Calculated properties

brucite (MgH2O2), two-dimensional (2D) nanosheet, thickness of 2 layers / HSE06@PBE / calculated Eg 5.05 eV
CuInS2 (copper indium sulfide) in Ama2 / GGA-PBE / calculated Eg 0.00 eV [experimental value: CuInS2 (tetragonal, I-42d): band gap = 1.5 eV (direct)]
KNa2SbS4 in I-42m / HSE06@PBE / calculated Eg 3.07 eV
KAuS in Cmcm, (100) surface, 9.4 Å film / HSE06@PBE / calculated Eg 2.92 eV
rock salt yttrium nitride in Fm-3m / HSE06@PBE / calculated Eg 1.26 eV [experimental value: band gap = 1.5 eV]
wurtzite indium nitride(10-10) surface, film thickness 9.2 Å / r2SCAN+D3(BJ)-ATM / calculated Eg 0.46 eV [experimental value: bulk InN (P63mc): band gap = 0.7 eV (approximate)]
SnGeSi2O8 in C2 / HSE06@PBE / calculated Eg 5.16 eV
HfSeTe in P3m1, two-dimensional (2D) nanosheet, thickness of 4 layers / LDA / calculated Eg 0.00 eV
cubic boron phosphide / GW (G₀W₀@PBE) / calculated Eg 1.97 eV [experimental value: band gap = 2.1 eV (indirect)]
CdGeAs2 (cadmium germanium arsenide), (110)-oriented slab, thickness ≈ 8 Å, indices referred to the ordered cell, P substituted for the outermost As / PBE+D3 / calculated Eg 0.70 eV
M'-lutetium tantalate / GGA-PBE / calculated Eg 4.00 eV
Mg3Tm in Pm-3m / GGA-PBEsol / calculated Eg 0.00 eV
AuBr in P42/ncm / PBE+D3(BJ) / calculated Eg 1.52 eV
PbO (lead(II) oxide) in Pmn21, two-dimensional (2D) nanosheet, 1L / r2SCAN+D3(BJ) / calculated Eg 2.81 eV [experimental value: bulk PbO (phase not stated): band gap = 1.9 eV (298 K)]
Ge2PBr in Pmn21, sheet, 1 layer / rev-vdW-DF2 / calculated Eg 1.21 eV
Sn2PtSSe5 in Cm, two-dimensional (2D) nanosheet, thickness of 2 layers / HSE / calculated Eg 2.05 eV
2H-tin disulfide, two-dimensional (2D) nanosheet, thickness of 4 layers / HSE06@PBE / calculated Eg 2.20 eV [experimental value: SnS2 (P-3m1): band gap = 2.27 eV (monolayer)]
Li3AlGa2O6 in C2/m / GGA-PBE / calculated Eg 4.26 eV
alarsite (aluminum arsenate) / GGA-PBE / calculated Eg 3.98 eV
Sc2TaVO8 in I-4 / HSE / calculated Eg 4.01 eV
AuGa, (001)-oriented slab, around 13 angstroms thick, outermost gallium swapped out for tin / GGA-PBEsol / calculated Eg 0.00 eV
In2Ga2AlP5(11-20) surface in R3m, film thickness 8.0 Å / r²SCAN / calculated Eg 1.66 eV
Al2SeS in R3m, two-dimensional (2D) nanosheet, thickness of 3 layers / PBE+D3 / calculated Eg 1.47 eV
Tl6Al4Ga2S3Se9 in Cm / PBE+D4 / calculated Eg 0.38 eV